Q: What does r²SCAN give for Ru4IrRh3Co6 (Pm)?
A: The near-Fermi-level density of states (DOS, window half-width ≈ 0.4 eV) is 1.026 states/eV per atom, the spin polarization around the Fermi energy is -32.83 % and the largest on-site spin moment is 2.119 Bohr magnetons.

Q: What does r²SCAN give for ordered Sc₂Ni₃Sn₀.₅Ge₁.₅ (Pm, no. 6)?
A: The near-Fermi-level density of states (DOS, window half-width ≈ 0.4 eV) is 0.623 states/eV per atom.

Q: What does r²SCAN+rVV10 give for SrY₂S₃ (P-3m1, no. 164) (P-3m1 order with 33% unlike pairs)?
A: The near-Fermi-level density of states (DOS, window half-width ≈ 0.4 eV) is 0.323 states/eV per atom.

Q: What does WC give for HfMn₃Ga₈ (P3m1, no. 156) (at 1.5 GPa)?
A: The near-Fermi-level density of states (DOS, window half-width ≈ 0.4 eV) is 0.484 states/eV per atom, the spin polarization around the Fermi energy is -6.09 % and the largest on-site spin moment is 3.579 Bohr magnetons.

Task: estimate the PBEsol result for VSi2 (Pnma).
Answer: near-Fermi-level density of states (DOS, window half-width ≈ 0.4 eV) 0.649 states/eV per atom

Q: What does SCAN+rVV10 give for ordered SnSTe₀.₅Se₀.₅ (Pmc2₁, no. 26)?
A: The near-Fermi-level density of states (DOS, window half-width ≈ 0.4 eV) is 0.128 states/eV per atom.

Q: What does optB88-vdW give for Ir₈Li₃HgGe₄ (I4/mmm, no. 139) (remark: doubtful)?
A: The near-Fermi-level density of states (DOS, window half-width ≈ 0.4 eV) is 0.265 states/eV per atom.

Q: What does HSE06 give for YCo₂Si₂ (Fmmm, no. 69) (on the lattice of UCo2Si2)?
A: The near-Fermi-level density of states (DOS, window half-width ≈ 0.4 eV) is 0.245 states/eV per atom.